First-principles data

compound, space group, method, result
cubic Co7NiSi16, Fm-3m, r2SCAN meta-GGA, mean Bader charge (Co) -1.13 e; mean Bader charge (Ni) -1.11 e; mean Bader charge (Si) 0.56 e
K2PdTeS, Imm2, HSE06 hybrid DFT, theoretical band gap 1.54 eV
orthorhombic NiV2S5, Cmcm, r²SCAN+rVV10, states at the Fermi level 0.15 per eV per atom
hexagonal Zr4NiC3, P6_3/mmc, r2SCAN meta-GGA, interband ε2 (3 eV) 13; interband ε2 (5 eV) 9.0
rhombohedral GaAlP2, R3m, r2SCAN meta-GGA, field gradient Vzz (Ga) 0.194 ×10²¹ V/m²; field gradient's asymmetry (Ga) 0.00; quadrupole coupling size (Ga) 0.804 MHz; highest NQR line (Ga) 0.402 MHz; field gradient Vzz (Al) 0.00 ×10²¹ V/m²
Ba2BiAt, R-3m, r²SCAN+rVV10 shifted to the HSE06 gap, refractive index at long wavelengths 2.63; electronic permittivity 6.92; refractive index at 589 nm 3.09; birefringence at long wavelengths 0.036; birefringence at 589 nm 0.006; onset of direct absorption at 1 per μm 1.55 eV
monoclinic Ag5Zn2Ga5, C2/m, r2SCAN meta-GGA, width of hyperbolic range 0.00 eV; mean interband ε2 from 800 to 2500 nm 70
hexagonal Sc3CoGa3Ge2, P-62m, r2SCAN meta-GGA, bulk modulus 107 GPa